First-principles data

[DFT-r2SCAN] Mg2Hg2Se3S in Pm: Se–neighbour distance averaged over the 4 closest atoms = 2.613 angstrom, S–neighbour distance averaged over the 4 closest atoms = 2.551 angstrom
[DFT-r2SCAN] Pt4Cu2Al9 in P-1, Mn replacing Cu (Mn_Cu), 1 in 4: substitution energy = 0.38 eV
[DFT-PBEsol] Ag4Cd2SiGeS8 in Pm: strong-absorption onset (α = 10 μm⁻¹) = 2.523 eV, reflectivity R(λ = 589 nm) = 25.07 %, RI at 589 nm = 2.982, 589 nm extinction coefficient = 0.253, RI at 193 nm = 2.162, 193 nm extinction coefficient = 1.765
[DFT-HSE06] Ag9Cu(100) in C2/m, 9.9 Å film: work function = 4.12 eV
[rev-vdW-DF2] ScZrIn(10-10) in P63/mmc, 13.0 Å film (remark: doubtful: it includes the strain energy of another functional's geometry): surface energy per unit area = 1.54 J m-2
[DFT-PBEsol] Ni6Ag2SnPb11 in Pm: average DOS within approximately ±0.4 eV of the Fermi level = 0.500 states/eV per atom
[PBEsol+D3(BJ)] Ca3Sn2PbHg3O6Cl6 in Cm: computed E_gap = 2.12 eV
[PET-MAD-S 1.6 (machine-learned potential)] Sr4Zn in I4/m: elastic stiffness constant C44 = 9.40 GPa, Poisson's ratio ν_H in the Hill approximation = 0.312, aggregate compressional wave velocity V_P = 2.498 km/s, speed of sound (shear waves, polycrystal) = 1.306 km/s, Debye characteristic temperature from elastic data = 122.3 K
[r²SCAN+D3(BJ)] Pt5SSe5Te4 in P3m1, Sb replacing Se (Sb_Se) (site 4 of 5), 1 in 15: a = 3.856 angstrom, c lattice constant = 25.80 angstrom, mean distance between the dopant and its 3 nearest neighbours = 2.664 angstrom, volume change per atom = 0.181 %
[HSE06+D3] Ca2SCl2 in R-3m, two-dimensional crystal, 1 layer: ionisation energy = 7.80 eV
[rVV10] BiSAt in P21/m, Br substituting for At, 1 in 8: computed largest eigenvalue gap in the neighborhood of the Fermi level = 1.089 eV, computed highest occupied to lowest unoccupied eigenvalue gap = 1.089 eV
[r²SCAN+rVV10] Rb2ZrF6 in P-3m1, O substituting for F, 1 in 18 (remark: doubtful: it includes the strain energy of another functional's geometry): substitution energy = 4.07 eV
[SCAN+rVV10] Ag3In2GaSe6 in C2: computed largest eigenvalue gap in the neighborhood of the Fermi level = 0.397 eV, computed highest occupied to lowest unoccupied eigenvalue gap = 0.397 eV
[DFT-r2SCAN] CaY3Si8 in P-4m2, neutral Si vacancy (site 3 of 4), 24-atom cell, from the pure elements: ΔE_f = -0.47 eV
[HISS] A15 Mo3Ge: average DOS within approximately ±0.4 eV of the Fermi level = 0.386 states/eV per atom
[DFT-HSE06] Cr2CoB2(101) in P4/mbm, 9.1 Å film: work function = 3.95 eV
[DFT-HSE06] Al7P4Sb3 in R3, neutral Al vacancy (site 1 of 3), 42-atom cell, from the pure elements (remark: doubtful: it includes the strain energy of another functional's geometry): ΔE_f = 5.54 eV
[DFT-r2SCAN] Cs4HCl2Br in P2/m, neutral missing Cs atom (v_Cs) (next to 1 Br, 3 Cl and 2 H), 32-atom cell: average outward breathing displacement of the defect's nearest neighbours = 0.302 angstrom, maximum host-atom displacement Δr_max = 0.523 angstrom
[DFT (LDA)] Y5Ir2Ga in Fmmm, Hg replacing Ga (Hg_Ga), 1 in 4 (remark: doubtful: it includes the strain energy of another functional's geometry): substitution energy = -0.41 eV
[DFT (LDA)] orthorhombic GeS, W replacing Ge (W_Ge), 1 in 16 (remark: doubtful: the moment doesn't fit the electron count, so bands are partly filled on this k-mesh): net magnetic moment of the simulation cell (spin only) = 2.617 μB, largest local magnetic moment (spin contribution) = 1.416 μB
[DFT-r2SCAN] MgLa7 in Fm-3m, neutral missing Mg atom (v_Mg), 32-atom cell: average DOS within approximately ±0.4 eV of the Fermi level = 1.384 states/eV per atom
[DFT-PBEsol] SnTe2 in P-3m1: average volume per atom = 30.1 Å^3/atom
[PET-OMat-S (machine-learned potential)] BaPbSr2Hf2S8 in Amm2: average volume per atom = 26.6 Å^3/atom
[vdW-DF3-opt1] InGa2N2As(11-20) in P3m1, 7.1 Å film: electron affinity χ = 4.69 eV
[DFT-HSE06] AuCoF6, two-dimensional crystal: electron affinity χ = 6.80 eV
[r²SCAN+SOC] ScPdGa(001) in Pnma, 3.7 Å film: surface energy per unit area = 1.77 J m-2
[N12] InAlSe3 in Cmc21, neutral antisite Se on the Al sublattice (Se_Al), 30-atom cell: net magnetic moment of the simulation cell (spin only) = 1 μB, largest local magnetic moment (spin contribution) = 0.281 μB
[mBEEF] Ca3PBr2Cl in P4/mmm: CBM effective mass = 0.48 m₀
[mBEEF] RuCo8S8 in I4/mmm, Se replacing S (Se_S) (4-fold site), 1 in 16: average DOS within approximately ±0.4 eV of the Fermi level = 0.483 states/eV per atom
[r²SCAN+D4] CsMgI3(10-10) in P63/mmc, 21.1 Å film: ionisation energy = 5.54 eV
[r²SCAN+rVV10] CsFeS2O8 in P-3, neutral missing O atom (v_O) (2-fold site), 36-atom cell, from the pure elements (remark: not the ground state): ΔE_f = 3.05 eV
[DFT-r2SCAN] CuGa4AlO8 in F-43m: a = 8.271 angstrom